Computed values

Ta₄N₅ [I4/m], B trapped at a vacancy of Ta, B coordinated by 3 N; r2SCAN; B LVM energy (lowest of 3 modes, fixed host) 74 meV; energy quantum of the second-highest of the three localised boron vibrations with the host held fixed 97 meV; highest B vibrational frequency ħω in the rigid-lattice approximation 109 meV
ZrC [Fm-3m], B trapped at a vacancy of C, B next to 6 Zr; r2SCAN; B LVM energy (lowest of 3 modes, fixed host) 69 meV; energy quantum of the second-highest of the three localised boron vibrations with the host held fixed 69 meV; highest B vibrational frequency ħω in the rigid-lattice approximation 69 meV